Crystal & Space group & Case & Theory & Remark & Result \\
\hline
gaseous CoBr(CO)2 & - & name: bromodicarbonylcobalt & ωB97M-V without VV10//ωB97X-D3(BJ) & not checked against measurements & mean static electronic polarizability 12.1 Å³ \\
SiO$_{2}$ (amorphous, surface OH: 4.1 nm⁻²) & - & band of the C-C stretch of CH3 bonded to C (mixed with the N-C stretch of CH3 bonded to N; one mode per cell) at the reacting site after the step O-H* + Hf(NEtMe)4 → O-Hf(NEtMe)3* + HNEtMe, in-plane cell area of 1.5 nm² & rev-vdW-DF2 & such values missed their lab check in r2SCAN+rVV10; one small patch, and a learned potential made the glass; the product may have lower forms & harmonic wavenumber 1016 cm-1 \\
Hf9 Ni11 & I4/m & DFT-r2SCAN optimised crystal structure & r2SCAN with spin–orbit coupling + Boltzmann transport with a constant mean free path & the same calculation in r2SCAN missed its lab check & ordinary weak-field Hall coefficient at 295 K (negative if electron-like) (field along a) 2.66 ×10⁻¹⁰ m³/C; ordinary weak-field Hall coefficient at 295 K (negative if electron-like) (field along c) 8.03 ×10⁻¹⁰ m³/C; ordinary weak-field Hall coefficient at 295 K (negative if electron-like) (averaged over directions) 4.45 ×10⁻¹⁰ m³/C \\
surface-hydroxylated bixbyite-structured Y$_{2}$O$_{3}$(111) bearing 3.1 bridge-bonded OH per nm² & - & Hf atom (in Cl3Hf; bonded to 3 Cl, and to 2 O of the surface) of the adsorbed product of the step O-H* + HfCl4 → O-HfCl3* + HCl, areal coverage of 0.52 per square nanometer & r2SCAN ΔSCF on r2SCAN+rVV10 geometries & not checked against measurements; the product may have lower forms; less sure for a transition metal in a compound & core-level Hf 4f7/2 binding-energy shift (relative to Hf bonded to 4 Cl in gaseous HfCl4) -3.92 eV; initial-state part of the Hf 4f7/2 shift (relative to Hf bonded to 4 Cl in gaseous HfCl4) -2.88 eV; final-state (screening) part of the Hf 4f7/2 shift (relative to Hf bonded to 4 Cl in gaseous HfCl4) -1.04 eV \\
Al5 Mo1 & R-3c & V$_{\mathrm{Mo}}$ center & r2SCAN + dilute-defect thermodynamics & this method missed its lab check on diffusion in compounds & effective (Arrhenius) formation energy at 300 °C (stoichiometric crystal) 1.24 eV; effective (Arrhenius) formation energy at 300 °C (0.2 at.% excess Al) 0.47 eV; effective (Arrhenius) formation energy at 300 °C (0.2 at.% excess Mo) 3.23 eV \\
amorphous In-Ga-Zn oxide (In:Ga:Zn = 2:1:2) & - & Ga atom (neighbours O at 1.84, 1.88, 1.95, 1.97 and 2.09 Å; nearest metal Zn at 2.96 Å), defect-free, quenched sample 4 & HSE06 ΔSCF on r2SCAN geometries & not checked against measurements; a learned potential made the glass & core-level Ga 2p binding-energy shift (relative to its element's mean in the defect-free film) -0.10 eV \\
gaseous ZrCpMe & - & name: (cyclopentadienyl)(methyl)zirconium & CCSD(T)//ωB97X-D3(BJ) & not checked against measurements; a ground state's spin is unsure & adiabatic electron affinity 0.50 eV; anion vertical detachment energy 0.51 eV \\
SiI2 adsorbed on Si-terminated ZrSi2(021) (axes c < a < b) & - & - & detailed balance with unit sticking on rev-vdW-DF2 & this method missed its lab check on binding energies & log10 of the desorption rate constant in s⁻¹ (200 °C) -8.9; log10 of the desorption rate constant in s⁻¹ (300 °C) -4.4; log10 of the desorption rate constant in s⁻¹ (400 °C) -1.2 \\
a-Si$_{3}$N$_{4}$ with 4.3 NH$_{2}$/nm² and 4.3 NH/nm² & - & reaction N-H* + Ru(EtCp)2 → N-Ru(EtCp)* + EtCpH (Ru(EtCp)2 = bis(ethylcyclopentadienyl)ruthenium) at a full inhibitor layer of butanoic acid (bound by nPrCOOH + NH2* → C4H7O2* + NH3; 4.3 per nm²), 1.16 nm² slab cell, gas phase at 10 Pa & transition-state theory on rev-vdW-DF2//r2SCAN+rVV10 & not checked against measurements; from a constrained structure, not a true saddle; its edge-sharing tetrahedra may be unusually reactive; one patch of a glass that a learned potential made; the slab has a lower form; with estimated vibrations & Arrhenius activation energy of the reaction from the adsorbed state (250 °C) 6.19 eV; log10 of the rate constant of the reaction from the adsorbed state in s⁻¹ (250 °C) -46.7; log10 of the reaction probability per collision (250 °C) -58.9 \\
loss of F⁻ from AlF$_{2}$I on gas-phase electron attachment to leave neutral AlFI & - & - & PBE0-D3(BJ)//ωB97X-D3(BJ) & not checked against measurements & thermochemical threshold energy at 0 K 3.05 eV \\
reaction Al(acac)I* → Al(acac)* + I* on Al-terminated θ-CuAl2(001) & - & acac: acetylacetonate & rev-vdW-DF2 & - & Al-I distance in the transition state (breaking bond) 3.83 Å; magnitude of the transition state's imaginary frequency (rigid slab) 4 cm-1; net Bader charge on the adsorbate in the transition state -2.23 e; zero-point correction to the forward barrier -0.03 eV \\
Si1 Ti1 & Pnma & off-center substitutional F at the Si site & LAK + defect scattering theory & not checked against measurements; only the initial slope, as a whole at.% may add far less & residual resistivity in the dilute limit (averaged over directions) 93.8 μΩ cm per at.% \\
Hf$_{0.5}$Zr$_{0.5}$O$_{2}$:Ba (Pca2₁, 3.12% cation-site substitution, 1.56% of O sites vacant for charge balance) & - & (001) film, -2% biaxial strain, one Zr$_{16}$Hf$_{15}$BaO$_{63}$ SQS & r2SCAN+rVV10 & - & mean Born effective charge of Ba 2.88 e; mean Born effective charge of Hf 5.24 e; mean Born effective charge of Zr 5.31 e; mean Born effective charge of O -2.64 e \\
a 4-layer stack of WS2 in AbA BcB CaC AbA stacking & - & sites lettered from the bottom, anions in capitals, in an applied vertical field D/ε0, positive upward, atoms held fixed, steps are vacuum above minus below, without the applied field's own drop & DFT-LDA & not checked against measurements & electrostatic potential step at 2 V/nm 3906.9 mV \\
amorphous Al$_{2}$O$_{3}$ film on amorphous SiO$_{2}$ & - & Si atom (bonded to 3 O at 1.64 to 1.72 Å and 1 Al at 2.40 Å; 3.1 Å from the defect's centre; 0.4 Å into the amorphous Al2O3 from the interface) at an O vacancy with added F (charge -1; 1.1 Å into the amorphous Al2O3 from the interface) in a stack & PBEsol ΔSCF on HSE06 geometries & atoms' shifts narrowly missed their lab check; one small model of the interface; atoms move off their sites; the frozen core made Si's shifts 12% too large in test molecules; includes this model's interface dipole & core-level Si 2p binding-energy shift (relative to the mean line inside the amorphous SiO2 without the defect) -2.50 eV; initial-state part of the Si 2p shift (relative to the mean line inside the amorphous SiO2 without the defect) -1.90 eV; final-state (screening) part of the Si 2p shift (relative to the mean line inside the amorphous SiO2 without the defect) -0.60 eV \\
amorphous ternary oxide containing indium and zinc in a mole ratio of 5 to 1 & - & O atom (bonded to 3 In and 1 Zn; to 2 In and 2 Zn without the defect; 2.75 Å from the defect) at an O vacancy holding two H (charge 0; as two H on metals; the missing O was bonded to 4 In and 1 Zn; nearest metals Zn at 1.7 Å, In at 2.4 Å, In at 2.6 Å, In at 2.7 Å and In at 2.7 Å) & LAK on r2SCAN geometries & such values missed their lab check; a learned potential made the glass & quadrupole coupling C_Q of ¹⁷O -2.02 MHz \\